DFT results

| Crystal | System | Functional | Remark | WF [eV] |
|---|---|---|---|---|
| Ru1 S1 | 2D form | WC | doubtful | 4.70 |